Calculated properties

1. N2 on Si/Ti-terminated Ti5Si3(0001): RPBE//rev-vdW-DF2 (remark: the same calculation in rev-vdW-DF2 missed its lab check on binding energies; the program warned about an electronic state) G_ads (harmonic), 10 Pa, 200 °C -0.30 eV, G_ads (harmonic), 10 Pa, 300 °C -0.05 eV, G_ads (harmonic), 10 Pa, 400 °C 0.20 eV
2. CH3Cl adsorbed on Al-terminated D023-ZrAl3(110): optB88-vdW//rev-vdW-DF2 (remark: the same calculation in rev-vdW-DF2 missed its lab check on binding energies) G_ads (harmonic), 10 Pa, 200 °C 0.62 eV, G_ads (harmonic), 10 Pa, 300 °C 0.82 eV, G_ads (harmonic), 10 Pa, 400 °C 1.02 eV
3. SiHI3 adsorbed on the (110) facet of tetragonal-phase MoSi2 terminated by molybdenum and silicon: RPBE//rev-vdW-DF2 (remark: the same calculation in rev-vdW-DF2 missed its lab check on binding energies; some starts fell apart, so it may be short-lived) G_ads (harmonic), 10 Pa, 200 °C -0.04 eV, G_ads (harmonic), 10 Pa, 300 °C 0.24 eV, G_ads (harmonic), 10 Pa, 400 °C 0.51 eV
4. AlHI2 adsorbed on Al-terminated Ni2Al3(10-11): RPBE//rev-vdW-DF2 (remark: the same calculation in rev-vdW-DF2 missed its lab check on binding energies) G_ads (harmonic), 10 Pa, 200 °C -0.54 eV, G_ads (harmonic), 10 Pa, 300 °C -0.28 eV, G_ads (harmonic), 10 Pa, 400 °C -0.01 eV
5. cyclo-C(CH2)CHCHCHCH adsorbed on Ir(100): optB88-vdW//rev-vdW-DF2 (remark: the same calculation in rev-vdW-DF2 missed its lab check on binding energies) G_ads (harmonic), 10 Pa, 200 °C -2.69 eV, G_ads (harmonic), 10 Pa, 300 °C -2.39 eV, G_ads (harmonic), 10 Pa, 400 °C -2.10 eV
6. AlF3 on Al/Ru-terminated RuAl(110): RPBE//rev-vdW-DF2 (remark: the same calculation in rev-vdW-DF2 missed its lab check on binding energies) G_ads (harmonic), 10 Pa, 200 °C 0.27 eV, G_ads (harmonic), 10 Pa, 300 °C 0.51 eV, G_ads (harmonic), 10 Pa, 400 °C 0.75 eV
7. H2O adsorbate on NiAl(100), Al-terminated: rev-vdW-DF2 (remark: this method missed its lab check on binding energies) G_ads (harmonic), 10 Pa, 200 °C 0.23 eV, G_ads (harmonic), 10 Pa, 300 °C 0.45 eV, G_ads (harmonic), 10 Pa, 400 °C 0.66 eV
8. Al(N(CH3)2)2(Me-amd) adsorbed on Al/Ir-terminated IrAl(110), Me-amd: N,N'-dimethylacetamidinate: rev-vdW-DF2 (remark: this method missed its lab check on binding energies) G_ads (harmonic), 10 Pa, 400 °C -0.12 eV